Computed values

Formula & System & Method & Remark & log k upper limit (base 10, k in s⁻¹) at 300 °C and 100 Pa N$_2$ \\
\hline
gas-phase reaction AlClF2 → AlF2 + Cl & - & a collision-limit estimate on CCSD(T)//PBE0-D3(BJ) with Lindemann falloff & not checked against measurements & -30.2 \\
gas-phase reaction Rh(Me-amd)(CO)2 → Rh(Me-amd)(CO) + CO & Me-amd: N,N'-dimethylacetamidinate & a collision-limit estimate on r2SCAN-D4//PBE0-D3(BJ) with Lindemann falloff & not checked against measurements & -4.0 \\
gas-phase reaction Ru(acac)3 → Ru(acac)2 + acac & acac: acetylacetonate & a collision-limit estimate on ωB97M-V//PBE0-D3(BJ) with Lindemann falloff & not checked against measurements & -6.9 \\
the gas-phase reaction NbCp(CO)4 → Nb(CO)4 + Cp & - & a collision-limit estimate on ωB97M-V//PBE0-D3(BJ) with Lindemann falloff & not checked against measurements & -20.5 \\